{"compound": "B5Ga3N6Sb2", "space_group": "Pm, monoclinic", "method": "HSE06 hybrid DFT", "remark": "doubtful", "calculated minimum direct band gap [eV]": 0.465}
{"compound": "zirconium iron silicide Zr2FeSi3", "space_group": "P6_3/mmc, hexagonal", "method": "LDA+SOC", "mean density of states in a window of roughly ±0.4 eV centred on EF [states/eV per atom]": 0.666}